Calculated properties

Bi8Te3S9 (Pm) was studied in vdW-DF2 (remark: doubtful: the cell and its end members may not have kept one structure), where its formation energy referenced to the Pnma phases of Bi2S3 and Bi2Te3 equals 18.30 meV/atom.